formula & symmetry & system & functional & remark & result \\
\hline
amorphous InGaZnO4 of low density (5.53 g/cm³) & - & O atom (bonded to 2 In and 1 Ga; 2.69 Å from the defect) at an O vacancy holding one H (charge -1; as H on metal; the missing O was bonded to 3 In and 1 Zn; nearest metals In at 1.7 Å, Zn at 2.0 Å, In at 2.5 Å, In at 2.7 Å and In at 2.8 Å) & HSE06 on r²SCAN geometries & such values missed their lab check; a learned potential made the glass; it may ionize in a larger cell; metals trap two of the electrons, and in HSE06 such forms are almost never as stable as charge +1 & ¹⁷O quadrupole coupling C_Q (eQV_zz/h) 5.06 MHz \\
a-InGaZnO (In:Ga:Zn = 10:1:1) & - & O atom (bonded to 3 In at 2.09 to 2.21 Å), sample 3, generated by quenching, no defect introduced & LAK on r²SCAN geometries & such values missed their lab check; a learned potential made the glass & ¹⁷O quadrupole coupling C_Q (eQV_zz/h) -3.96 MHz \\
bare (111)-oriented iridium surface & - & Cl atom (bonded to 3 Ir of the surface) of reacted WCl6 (split into Cl5W (on Ir) and Cl (on Ir)), adsorbate coverage of 0.98 per nm² & PBEsol ΔSCF on r²SCAN+rVV10 geometries & its lab check passed, but had no case like this; other products may be lower & Fermi-referenced Cl 2p3/2 XPS binding energy calibrated to a single measured peak 198.79 eV \\
the reaction HCOOH* → HCO* + OH* on Mo(110) precovered with 10.7 O per nm² & - & 1.12 nm² cell & r²SCAN+rVV10//rev-vdW-DF2 & the same calculation in rev-vdW-DF2 missed its lab check on clean surfaces' barriers; the layer has a lower arrangement that the search missed; the barrier may be far too high, as the path may not begin at the reactant's lowest pose; counts from the reactant's rearranged layer; the top may be too high, as its layer is in a higher form than the reactant's; any barrier to entering the layer is left out & apparent activation barrier, referenced to the gas-phase reactant -0.51 eV \\
gaseous MoClBr & - & name: bromochloromolybdenum & binary-encounter-Bethe (BEB) theory on Hartree-Fock orbitals with an ωB97M-V threshold & not checked against measurements; Hartree-Fock's electronic state may differ from DFT's & k_iz (Maxwellian, T_e = 2 eV) 3.8e-16 m³/s; k_iz (Maxwellian, T_e = 3 eV) 3e-15 m³/s; k_iz (Maxwellian, T_e = 5 eV) 1.9e-14 m³/s; k_iz (Maxwellian, T_e = 10 eV) 9.3e-14 m³/s \\
Si(100)-(2×1) with the dangling bond of every dimer atom saturated by one Cl & - & Cl atom (in Cl2MoO2; bonded to Mo; one of 2 alike) of reacted MoO2Cl2 (turned into Cl3MoO2 (with Cl from the slab, on Si)), adsorbate coverage of 0.85 per nm² & r²SCAN on r²SCAN+rVV10 geometries & other products may be lower & ground-state q_Bader(Cl) -0.45 e; highest minus lowest initial-state Cl 2p3/2 core-level shift (CLS) among like atoms 0.09 eV \\
NaHg2 & P6/mmm & r2SCAN structure & r²SCAN with spin–orbit coupling + Boltzmann transport with a constant relaxation time & the same calculation in r2SCAN missed its lab check on Hall coefficients for a constant mean free path; the lattice has imaginary phonons at 295 K in one or more functionals; a component's sign depends on the scattering that is assumed & ordinary R_H at 295 K (H ∥ a, low-field limit, negative if electron-like) -0.311 ×10⁻¹⁰ m³/C; low-field ordinary Hall coeff. (295 K, B ∥ c, n-type negative) 0.204 ×10⁻¹⁰ m³/C; ordinary Hall coefficient R_0 in the weak-field limit at 295 K, averaged over directions (negative for electron-like carriers) -0.140 ×10⁻¹⁰ m³/C \\
interstitial H in amorphous In-Ga-Zn-O with an In:Ga:Zn atomic ratio of 3:1:1 & - & number of atoms: 168, sample index: 7 & DD-PBE0 & a learned potential made the glass; the activation energy is too high, to judge by measurements & macroscopic migration barrier, highest saddle on the easiest long-range path minus deepest-site energy, q = +1 1.27 eV \\